formula & symmetry & theory & magnetic moment [μB per atom] \\
\hline
Be4Br3F5 & P1 & HSE06 hybrid DFT & 0.00 \\
Y2PH3 & P-3m1 & r2SCANh & 0.00 \\
Ti2Th3N6 & I4/mmm & r2SCAN meta-GGA & 0.00 \\
AlW3 & Pm-3n & DFT (PBE) & 0.00 \\
WTaB2 & Amm2 & r2SCAN meta-GGA & 0.00 \\
YRbCs2F6 & Fm-3m & r2SCAN meta-GGA & 0.00 \\
TlHg3Sr4 & P4/mmm & r2SCAN meta-GGA & 0.00 \\
AcSI & Pnma & r2SCAN meta-GGA & 0.00 \\
KPF6 & R-3 & r2SCAN0 & 0.00 \\
Cu14Pd3La2 & R-3m & r2SCAN meta-GGA & 0.00 \\
In2SiSe4 & I222 & r2SCAN+rVV10 & 0.00 \\
CaAu4In & Cmmm & r2SCAN meta-GGA & 0.00 \\